{"formula": "hydrogen atom adsorbed on Co/Si-terminated CoSi (100) at a CH₂CHCH₂ precoverage of 3.4 per nm²", "case": "supercell area of 1.17 nm²", "xc": "rev-vdW-DF2", "shortest bond from adsorbate H to surface Co [Å]": 1.62}